- IrAl [Pm-3m], free-standing 5.08 nm thick (110) film, 24 atomic layers: RPBE on rescaled r²SCAN geometries electronic density of states at the Fermi energy, N(EF) 0.222 states/(eV atom)